[r²SCAN] ScZrP (P-3m1): density = 4.24 g/cm³, cohesive energy = 5.26 eV/atom, states at Fermi level = 0.68 per eV per atom